hexagonal tantalum molybdenum silicide (TaMoSi) (P-62m), (10-10) surface plane, 11.9 Å film
functional: rev-vdW-DF2
density of states within about 0.2 eV of the Fermi level: 0.557 states/eV per atom

Ca2YAu2AgIn3 (Amm2), (010) surface, 13.5 Å film
functional: MACE-MPA-0 (machine-learned potential)
surface energy: 0.77 J/m²

monoclinic CoSI (C2/m), 2D sheet, 1 layer
functional: r²SCAN+rVV10
calculated smallest direct gap: 0.886 eV

rhombohedral Al5As3Sb2 (R3m)
functional: PET-MAD-S 1.6 (machine-learned potential)
volume: 25.5 Å³ per atom

BaMo2F8 (Immm), (010) surface, 4.2 Å film
functional: r²SCAN+D3(BJ)
remark: not the ground state
electron affinity: 3.30 eV

monoclinic TiAg2Cu3Al4 intermetallic (Cm), neutral Ag vacancy (V_Ag) (11-fold site), 30-atom cell
functional: HSE
density of states within about 0.4 eV of the Fermi level: 0.386 states/eV per atom

modified-fluorite RuO2, P substitutional on O (P_O), 1 in 32
functional: GGA-PBEsol
density of states within about 0.4 eV of the Fermi level: 0.581 states/eV per atom

hexagonal LaRu intermetallic (P63/mmc), (11-20) surface plane, 4.9 Å film
functional: HSE
work function: 2.10 eV

hexagonal Ta2Fe3Co intermetallic (P63/mmc)
functional: GGA-PBEsol
bulk modulus: 252 GPa

monoclinic Al3InP2As2 (Cm), (010) surface plane, 8.0 Å film
functional: HSE
ionization energy: 5.95 eV

tetragonal cadmium oxide (CdO) (I4/mcm)
functional: LDA
density of states within about 0.2 eV of the Fermi level: 0.103 states/eV per atom

InRhBr6 (C2), sheet, 2 layers
functional: r²SCAN+D3(BJ)
electron affinity: 4.81 eV